DFT results

sapphire (Al2O3), N-C pair (N_O–C_O), q = -1, point group C1
functional: r²SCAN
d(C–N) at the defect: 1.858 Å
mean N–Al distance (defect N to 2 Al neighbours): 1.849 Å
total spin magnetic moment: 0 μ_B

β-Si3N4 (#176), Hf-C pair (Hf_Si–C_Si), q = -2, point group C1
functional: RPBE at r2SCAN's lattice
minimum C-N bond distance at the defect site: 1.314 Å

a-SiO2 (4.1 OH/nm²), C atom (in C4H12NSi; bonded to N and 3 C) of the adsorbed product of the step O-H* + SiH2(NHtBu)2 → O-SiH2(NHtBu)* + tBuNH2, surface coverage 0.69 nm⁻²
functional: r2SCAN+rVV10
remark: one small patch, and a learned potential made the glass; the surface is metastable, as it has a lower form; the product may have lower forms
bond distance R(C–N): 1.50 Å
d_min(C–C): 1.52 Å
longest C–C bond: 1.53 Å
z coordinate relative to the highest non-hydrogen atom of the slab without adsorbate: 0.5 Å